According to r2SCAN, Si on N's site in wurtzite GaN in P63mc (net spin 1 μB at charge 0 and 0 μB at charge -1) (remark: this method missed its lab check) has a transition level ε(-/0) measured from the VBM of 1.29 eV and a transition level ε(-/0) measured down from the CBM of 1.08 eV. As measured, GaN (P63mc) has a defect level above the valence band of 0.19 eV (for Si, acceptor, N site). As measured, GaN (wurtzite, P63mc) has a defect level above the valence band of 0.19 eV (for Si, deep acceptor, N site). According to DD-RSH-CAM, interstitial Fe in 3R-MoS2 in R3m has a r_min(Fe–S), charge state q = +2 of 2.40 Å and a r_min(Fe–S), charge state q = +1 of 2.39 Å. At the r²SCAN ΔSCF level, an As-on-O substitution (As_O) in corundum (Al2O3) (charge +1, atom: Al with 4 O at 1.73 to 2.21 Å and 1 As at 2.21 Å, 2.2 Å from the defect) (remark: such values missed their lab check, which had only other elements) shows an EB(Al 2p) − EB(Al 2p, perfect crystal) of -0.40 eV, an initial-state term of ΔEB(Al 2p) (defective minus perfect crystal) of -0.06 eV and a ΔEB(Al 2p) due to final-state effects (vs. the pristine host) of -0.34 eV. At the r2SCAN level, an O atom (bonded to 1 Ga and 2 Zn; 3.77 Å from the defect) at an O vacancy (charge 0; the missing O was bonded to 3 In; nearest metals In at 1.7 Å, In at 1.9 Å, In at 2.0 Å, Zn at 3.1 Å and Zn at 3.4 Å) in underdense amorphous InGaZnO4 of density 4.75 g/cm³ (remark: not checked against measurements; a learned potential made the glass; with the core hole its sign may differ) shows an initial-state O 1s core-level binding energy shift relative to the O average in the defect-free film of -0.35 eV and an O 1s binding energy shift in the initial-state approximation, relative to the same atom without the defect of 0.04 eV. At the LAK + Boltzmann transport with a constant mean free path level, YPdSn in Pnma, No. 62 (crystal structure from r2SCAN, cell edges b, a, c in order of increasing length) (remark: the same calculation in r2SCAN missed its lab check) shows a Hall carrier concentration nH at 295 K (from the magnitude of the mean RH) of 2.20 ×10²² cm⁻³ and a carrier Hall mobility normalised to a mean free path of 1 nm at 295 K of 1.51 cm2/V·s. According to optB88-vdW//rev-vdW-DF2, the reaction Mo(Cp)* + O* → Mo(cyclo[CCHCHCHCH])* + OH* on Mo(110) (remark: the same calculation in rev-vdW-DF2 missed its lab check; the barrier may be far too high, as the path may not begin at the reactant's lowest pose) has an activation barrier from reactants adsorbed at infinite separation of 1.54 eV. According to HSE06 on r²SCAN geometries, an O atom (bonded to 1 In and 3 Ga at 1.96 to 2.24 Å) in amorphous ternary oxide containing indium and gallium in a mole ratio of 1 to 2 (quenched structure 1, no defects) (remark: such values missed their lab check; a learned potential made the glass) has a ¹⁷O quadrupole coupling C_Q (eQV_zz/h) of 3.77 MHz. According to ωB97M-V/SMD//B3LYP-D4 with no outer waters, aqueous [TiF3(H2O)3] (octahedral, doublet) has a HOMO energy of -7.912 eV, a LUMO energy level (E_LUMO, potentially a diffuse state) of 0.557 eV, an implicit solvation energy of -165.4 kJ/mol and a magnitude of the dipole moment of 8.23 D. According to HISS, a vacancy of Si next to a vacancy of Si in 4H-SiC in P63mc (on the hexagonal site of Si and the hexagonal site of Si, net spin 6 μB at charge -2 and 5 μB at charge -3, in a metastable form at charge -2) (remark: the same atoms are lower as another defect; the spin is unsure; the pair isn't bound at some charges; such barriers missed their lab check, and real ones can be far lower) has a ΔEb for e⁻ capture (Marcus), initial charge state -2 of 0.58 eV. According to PBEsol on HSE06 geometries, an N dangling bond (backed by three Si) (charge -1; 5.1 Å into the amorphous Si3N4 from the interface; nearest its centre are N at 0.0 Å, Si at 1.7 Å and Si at 1.8 Å) in a stack of Si(111) with an overlayer of Si3N4 (remark: atoms' shifts narrowly missed their lab check; one small model of the interface) has a N 1s ΔBE due to the defect (initial state, single atom, r = 0.0 Å from the defect centre) of -2.34 eV, a Si 2p ΔBE due to the defect (initial state, single atom, r = 1.7 Å from the defect centre) of -1.00 eV, a defect-induced Si 2p core-level binding energy shift (initial-state approximation, single atom at 1.8 Å from the defect centre, lower-valued of 2 groups there) of -0.92 eV, an initial-state contribution to the defect-induced Si 2p binding-energy shift ΔEB of an individual atom 1.8 Å from the defect center (algebraically higher of 2 distinct shifts at that distance) of -0.86 eV, a N 1s ΔBE due to the defect (initial state, single atom, r = 2.4 Å from the defect centre) of -0.91 eV and a N 1s ΔBE due to the defect (initial state, single atom, r = 2.8 Å from the defect centre) of -0.64 eV. At the ωB97M-V//PBE0-D3(BJ) level, gaseous Hf(OH) (remark: spin-orbit coupling is treated only roughly) shows a ground-state 2S+1 of 2. At the transition-state theory on optB88-vdW//r²SCAN+rVV10 level, tetrakis(dimethylamido)hafnium adsorbed on a full inhibitor layer of 3-hexyne (bound by hexyne → C6H9* + ½ H2; 3.4 per nm²), less one molecule per cell, on bare W(110) (1.48 nm² cell, gas at 10 Pa) (remark: not checked against measurements; with estimated vibrations) shows a common logarithm of the fraction of sites occupied by the intact molecule at equilibrium at 250 °C, disregarding reactions of -5.9. According to r²SCAN+rVV10//rev-vdW-DF2, HMe-amd adsorbed on Ir(111) (HMe-amd: N,N'-dimethylacetamidine) (remark: the same calculation in rev-vdW-DF2 missed its lab check) has an adsorption energy E_ads (negative = bound) of -2.64 eV and a formation energy relative to CH4(g), NH3(g) and H2(g) of 2.51 eV. At the HSE06 level, a Si atom (bonded to 4 O at 1.61 to 1.64 Å; 2.3 Å into the amorphous SiO2 from the SiO2/HfO2 interface nearest the channel's upper face) in a stack of HfO2/SiO2 on Si(001) (model 2) (remark: one small model of the interface) shows a ground-state intrinsic atomic orbital charge q_IAO of Si of 1.78 e. According to PBEsol on r²SCAN+rVV10 geometries, rutile TiO2 with 1 Sn for Ti in 8 formula units ((101) film clamped to the lattice of RuO2, space group P-1, the ideal rutile cell's axes) (remark: not checked against measurements; for one orientation of the dopants) has a mean Born dynamical charge of oxygen in the a direction of -3.11 e, an average Z*bb(O) of -2.97 e and an average Born effective charge of O along the c axis of -3.55 e. According to r²SCAN+rVV10, 6 Pd atoms clustered on an α-cristobalite SiO2(101) surface having 4.9 single surface hydroxyls (one OH per Si) per nm² (lowest-lying isomer found, unreacted with the support) (remark: this method missed its lab check; may include a change of the surface itself; this method wrongly makes the bulk metal magnetic) has a formation energy per metal atom (reference: bulk metal) of 1.94 eV.